r2SCAN predicts that an In atom (bonded to 4 O; 3.34 Å from the defect) at an O vacancy holding one H (charge +1; as H on metal; the missing O was bonded to 1 In, 1 Ga and 2 Zn; nearest metals Zn at 1.7 Å, Zn at 1.9 Å, Ga at 2.2 Å, In at 2.5 Å and Zn at 3.1 Å) in low-density non-crystalline InGaZnO4 (mass density 4.75 g/cm³) (remark: not checked against measurements; a learned potential made the glass; without the cell's charged background, about 0.2 eV higher per unit of positive charge; with the core hole its sign may differ) has an initial-state In 1s binding-energy shift (relative to its element's mean in the defect-free film) of 0.57 eV and an initial-state In 1s binding-energy shift (relative to the same atom without the defect) of 0.09 eV.
r2SCAN gives an In atom (bonded to 5 O; 3.67 Å from the defect) at interstitial H (charge -1; as H on metal; nearest metals In at 1.9 Å, In at 2.0 Å, In at 2.2 Å, In at 3.2 Å and Zn at 3.3 Å) in amorphous In-Zn oxide (In:Zn = 5:1) (remark: not checked against measurements; a learned potential made the glass; usually not the lowest form at this charge; without the cell's charged background, about 0.2 eV higher per unit of positive charge; with the core hole its sign may differ) an initial-state In 1s binding-energy shift (relative to its element's mean in the defect-free film) of -0.04 eV and an initial-state In 1s binding-energy shift (relative to the same atom without the defect) of -0.41 eV.
r2SCAN gives an In atom (bonded to 6 O; to 5 O without the defect; 4.00 Å from the defect) at an O vacancy holding one H (charge +1; as H on metal; the missing O was bonded to 3 Ga; nearest metals Ga at 2.0 Å, Ga at 2.2 Å, Ga at 2.7 Å, Ga at 3.0 Å and Ga at 3.3 Å) in In-Ga-O in the amorphous phase (In:Ga at. ratio 1:5) (remark: not checked against measurements; a learned potential made the glass; includes a lasting rearrangement of the glass; without the cell's charged background, about 0.2 eV higher per unit of positive charge; with the core hole its sign may differ) an initial-state In 1s binding-energy shift (relative to its element's mean in the defect-free film) of 0.29 eV and an initial-state In 1s binding-energy shift (relative to the same atom without the defect) of 0.06 eV.
r2SCAN predicts that an In atom (bonded to 6 O; 3.84 Å from the defect) at an O vacancy (charge 0; the missing O was bonded to 1 In and 2 Ga; nearest metals Ga at 1.6 Å, Ga at 1.9 Å, In at 2.0 Å, Ga at 3.2 Å and In at 3.2 Å) in In-Ga-O in the amorphous phase (In:Ga at. ratio 3:1) (remark: not checked against measurements; a learned potential made the glass; with the core hole its sign may differ) has an initial-state In 1s binding-energy shift (relative to its element's mean in the defect-free film) of -0.08 eV and an initial-state In 1s binding-energy shift (relative to the same atom without the defect) of -0.05 eV.
r2SCAN predicts that an In atom (bonded to 6 O; to 5 O without the defect; 3.79 Å from the defect) at interstitial H (charge -1; as a hydroxyl; nearest metals In at 2.3 Å, In at 2.6 Å, In at 2.7 Å, In at 2.8 Å and In at 3.0 Å) in am-In2O3 (remark: not checked against measurements; a learned potential made the glass; it may ionize in a larger cell; metals trap two of the electrons, and in HSE06 such forms are almost never as stable as charge +1; includes a lasting rearrangement of the glass; without the cell's charged background, about 0.2 eV higher per unit of positive charge; with the core hole its sign may differ) has an initial-state In 1s binding-energy shift (relative to its element's mean in the defect-free film) of -0.04 eV and an initial-state In 1s binding-energy shift (relative to the same atom without the defect) of -0.13 eV.
r2SCAN gives an In atom (neighbours O at 2.08, 2.19, 2.23, 2.27 and 2.34 Å; H at 1.84 Å; nearest metal In at 3.25 Å; 1.84 Å from the defect) at interstitial H (charge -1; as H on metal; nearest metals In at 1.8 Å, In at 2.1 Å, In at 2.8 Å, In at 2.8 Å and In at 2.8 Å) in amorphous phase of In-Ga-Zn-O with 10:1:1 cation stoichiometry (remark: not checked against measurements; a learned potential made the glass; usually not the lowest form at this charge; without the cell's charged background, about 0.2 eV higher per unit of positive charge; with the core hole its sign may differ) an initial-state In 1s binding-energy shift (relative to its element's mean in the defect-free film) of 0.13 eV and an initial-state In 1s binding-energy shift (relative to the same atom without the defect) of 0.04 eV.
r2SCAN gives an In atom (bonded to 5 O; 2.66 Å from the defect) at interstitial H (charge -1; as a hydroxyl; nearest metals In at 2.5 Å, In at 2.7 Å, Zn at 2.7 Å, In at 2.8 Å and Ga at 3.0 Å) in amorphous In-Ga-Zn oxide (In:Ga:Zn = 2:1:1) (remark: not checked against measurements; a learned potential made the glass; metals trap two of the electrons, and in HSE06 such forms are almost never as stable as charge +1; includes a lasting rearrangement of the glass; without the cell's charged background, about 0.2 eV higher per unit of positive charge; with the core hole its sign may differ) an initial-state In 1s binding-energy shift (relative to its element's mean in the defect-free film) of 0.62 eV and an initial-state In 1s binding-energy shift (relative to the same atom without the defect) of 0.28 eV.
r2SCAN predicts that an In atom (bonded to 5 O; 3.96 Å from the defect) at interstitial H (charge +1; as a hydroxyl; nearest metals Zn at 2.4 Å, Zn at 2.5 Å, Zn at 2.5 Å, Zn at 2.6 Å and Zn at 2.7 Å) in In-Zn-O in the amorphous phase (In:Zn at. ratio 1:5) (remark: not checked against measurements; a learned potential made the glass; includes a lasting rearrangement of the glass; without the cell's charged background, about 0.2 eV higher per unit of positive charge; with the core hole its sign may differ) has an initial-state In 1s binding-energy shift (relative to its element's mean in the defect-free film) of 0.27 eV and an initial-state In 1s binding-energy shift (relative to the same atom without the defect) of 0.08 eV.
r2SCAN gives an In atom (bonded to 5 O; to 6 O without the defect; 2.45 Å from the defect) at an O vacancy (charge 0; the missing O was bonded to 3 In and 1 Zn; nearest metals Zn at 1.6 Å, In at 2.0 Å, In at 2.2 Å, In at 2.4 Å and In at 3.6 Å) in amorphous phase of In-Ga-Zn-O with 5:1:3 cation stoichiometry (remark: not checked against measurements; a learned potential made the glass; it may ionize in a larger cell; with the core hole its sign may differ) an initial-state In 1s binding-energy shift (relative to its element's mean in the defect-free film) of 0.56 eV and an initial-state In 1s binding-energy shift (relative to the same atom without the defect) of 0.35 eV.
r2SCAN gives an In atom (bonded to 5 O; 2.12 Å from the defect) at an O vacancy (charge +2; the missing O was bonded to 4 In; nearest metals In at 1.7 Å, In at 2.1 Å, In at 2.3 Å, In at 2.5 Å and Zn at 3.2 Å) in amorphous phase of In-Ga-Zn-O with 5:1:6 cation stoichiometry (remark: not checked against measurements; a learned potential made the glass; includes a lasting rearrangement of the glass; without the cell's charged background, about 0.2 eV higher per unit of positive charge; with the core hole its sign may differ) an initial-state In 1s binding-energy shift (relative to its element's mean in the defect-free film) of 0.54 eV and an initial-state In 1s binding-energy shift (relative to the same atom without the defect) of 0.28 eV.
r2SCAN predicts that an In atom (bonded to 5 O; to 6 O without the defect; 2.60 Å from the defect) at an O vacancy (charge +2; the missing O was bonded to 2 In and 2 Ga; nearest metals Ga at 2.3 Å, In at 2.3 Å, Ga at 2.6 Å, In at 2.6 Å and In at 3.4 Å) in amorphous phase of In-Ga-Zn-O with 4:2:3 cation stoichiometry (remark: not checked against measurements; a learned potential made the glass; without the cell's charged background, about 0.2 eV higher per unit of positive charge; with the core hole its sign may differ) has an initial-state In 1s binding-energy shift (relative to its element's mean in the defect-free film) of -0.11 eV and an initial-state In 1s binding-energy shift (relative to the same atom without the defect) of 0.21 eV.
r2SCAN gives an In atom (bonded to 5 O; to 6 O without the defect; 2.39 Å from the defect) at an O vacancy holding one H (charge +1; as H on metal; the missing O was bonded to 4 In; nearest metals In at 2.0 Å, In at 2.3 Å, In at 2.4 Å, In at 2.4 Å and In at 3.4 Å) in amorphous phase of In-Ga-Zn-O with 3:1:2 cation stoichiometry (remark: not checked against measurements; a learned potential made the glass; the structure isn't a minimum in HSE06; includes a lasting rearrangement of the glass; without the cell's charged background, about 0.2 eV higher per unit of positive charge; with the core hole its sign may differ) an initial-state In 1s binding-energy shift (relative to its element's mean in the defect-free film) of 0.56 eV and an initial-state In 1s binding-energy shift (relative to the same atom without the defect) of 0.23 eV.